At the OFR2 level, Ir3CuAl4 (I4/mmm) (I4/mmm order with 50% unlike pairs) (remark: doubtful: it includes the strain energy of another functional's geometry) shows an energy relative to the ordered P4/mmm structure of -1.028 meV atom⁻¹.
At the optB88-vdW level, Ac2 Fe1 Na1 S6 (Fm-3m) shows a net magnetization of 0.28 Bohr magnetons per atom.
At the AM05 level, niningerite (magnesium sulfide) shows a calculated bandgap of 2.78 eV.
At the DFT-r2SCAN level, Cs2 N4 Ti1 W1 (I-4) shows an effective mass of electrons of 0.42 m_0.
At the r2SCAN+D3(BJ) level, C16H4F6P2Se2 (P-1) shows a calculated lowest direct bandgap of 1.677 eV.
According to DFT-PBEsol, Na2CaMnP2O8 (P-3m1) (remark: doubtful) has a hole effective mass m_h* harmonically averaged over directions of 3.509 m_0.
According to SevenNet-0 (machine-learned potential), Ga1 Mo6 Ni1 (Pm-3) has an incompressibility of 252 GPa.
According to r2SCAN-L, Cr2C (Pnnm) has an electronic density of states near the Fermi level (within about 0.2 eV) of 0.933 states/eV per atom.
According to DFT-PBEsol, Ba2 Bi1 O9 Sc1 Sn2 (Cmmm) (lattice fixed to that of Ba2ScBiPb2O9) has a strong-absorption onset (α = 10 μm⁻¹) of 2.614 eV, a reflectance at 589 nm of 23.22 %, a refractive index at 589 nm of 2.860, an optical extinction coefficient at a wavelength of 589 nm of 0.010, a refractive index at 193 nm of 1.798 and an optical extinction coefficient at a wavelength of 193 nm of 1.006.
According to DFT-PBEsol, Fe3 In1 Sn2 (P6/mmm) (remark: not the ground state; without LO-TO splitting) has a highest-frequency Γ mode without LO–TO splitting of 271 1/cm.
According to TPSS, scandium phosphide (ScP) (P63/mmc) (optimized from the NiAs prototype) has an electronic density of states near the Fermi level (within about 0.2 eV) of 0.148 states/eV per atom.
At the DFT-PBEsol level, Pt3 Ru1 (P4/nmm) (at 5 GPa) shows a calculated bandgap of 0.00 eV.
At the DFT-HSE06 level, Re3Fe (P63/mmc) (on the lattice of Mn3Fe) shows an electronic density of states near the Fermi level (within about 0.2 eV) of 0.579 states/eV per atom.
At the DFT-r2SCAN level, indium bismuthide (InBi) (P4/nmm) (+2.4% (110) biaxial strain, out-of-plane dimension fixed) shows a calculated bandgap of 0.00 eV.
According to HSE06+D3, S1 Se9 Zr5 (P3m1) has a unit-cell parameter a of 3.763 Å, a cell length c of 31.40 Å, a ρ of 5.171 g/cm³, an average nearest-neighbor distance ⟨d_NN⟩ of 2.666 Å, a minimum first-shell coordination distance d_min of Zr of 2.565 Å and a longest center-to-vertex distance in the Zr coordination polyhedron of 2.695 Å.
At the GW (G0W0@PBEsol) level, cubic gallium nitride (-2.4% [110] uniaxial strain, lateral dimensions fixed) shows a calculated lowest direct bandgap of 2.985 eV. In the lab, unstrained GaN (zincblende, F-43m) shows a band gap of 3.23 eV (direct, modulated photoreflectance).